* zinc blende InP, Sb_{In} defect, q = +2, n_def = 1 × 10²⁰ cm⁻³, no scattering by free carriers: PBEsol (partly with r²SCAN force constants) + T-matrix and Boltzmann transport (remark: the same calculation in r2SCAN missed its lab check on dopants that give free carriers; the defect's scattering is probably a little low) reduction of the lattice thermal conductivity at 300 K 35 %, added thermal resistivity at 300 K 11 m K/kW
* an O vacancy in amorphous In-Ga oxide (In:Ga = 1:1), 180-atom sample no. 6: hybrid DFT (HSE06) (remark: a learned potential made the glass; not checked against measurements; the RPA puts such levels lower in energy) transition level below conduction band (+2/0, between each charge's most stable site) -0.36 eV